Computed values

lanthanum platinum bismuthide (LaPtBi) (P-6m2, No. 187) (at 2 GPa) was studied in PBEsol, where its volume equals 25.2 Å³ per atom.
Within PBEsol, Hf2ZrTiO8 (Amm2, No. 38) is found to have an energy of formation of -3.36 eV per atom.
A 2D sheet of stannous oxide (SnO) (ΔL/L0 = +4% along the in-plane direction orthogonal to a shortest lattice vector, other dimensions clamped) was studied in PBEsol, where its ionization potential equals 5.46 eV.
Within PET-OMat-S (machine-learned potential), BaCaAsI (Pmm2, No. 25) (remark: without LO-TO splitting) is found to have a top optical phonon of 222 cm⁻¹.
ZrN (P63/mmc) (-1.5% biaxial strain in the (11-20) plane, other dimensions held) was studied in r²SCAN, where its lowest optical phonon at the zone centre (negative if imaginary) equals 189.0 cm⁻¹.
Within PBEsol, PdNi3Ge4 (Pm, No. 6) (-2.25% axial strain along [001] at fixed cross-section) is found to have a mean distance to the nearest neighbour of 2.352 Å, a shortest distance from Pd to its first shell of neighbours of 2.410 Å and a longest distance from Pd to its first shell of neighbours of 2.826 Å.
Within PET-MAD-S 1.6 (machine-learned potential), Hf2ZrTiN4 (Pmm2, No. 25) (-1% (001) biaxial strain) is found to have a volume of 11.2 Å³ per atom.
Nb2Cr2Ni2C (I-4m2) was studied in PBE, where its lattice constant a equals 7.909 Å and its lattice constant c equals 11.32 Å.
Na2Mn2AsSb (P4mm, No. 99) (-1.5% (001) biaxial strain) was studied in PET-OMat-S (machine-learned potential) (remark: doubtful: it relaxed to a cell whose proportions differ from the given one's by over 8%), where its energy relative to the unstrained cell equals 1.904 meV/atom and its mean in-plane stress, positive in tension equals -1.075 GPa.
NiZnSe2 (R-3m, No. 166) (-2.4% (0001) biaxial strain) was studied in PBEsol, where its density of states within about 0.2 eV of the Fermi level equals 0.529 states/eV per atom, its mean Fermi velocity equals 5.619 10⁵ m/s, its energy relative to the unstrained cell equals 8.542 meV/atom and its mean in-plane stress, positive in tension equals -3.631 GPa.
TaMoS3Se (P3m1, No. 156) (+1% (0001) biaxial strain) was studied in rSCAN, where its density of states within about 0.2 eV of the Fermi level equals 0.427 states/eV per atom.
Within PBE+D3(BJ), HgSiO3 (C2/m, No. 12) is found to have a volume of 12.9 Å³ per atom.